First-principles data

r²SCAN+rVV10 run on 5-atom W cluster on TiN(111) capped by 1 ML NH occupying the N sites of the following layer (remark: an idealized termination; this method missed its lab check; reactions weren't searched for, so a lower one may exist) finished: energy of a form that breaks surface bonds, relative to the lowest intact form = -7.43 eV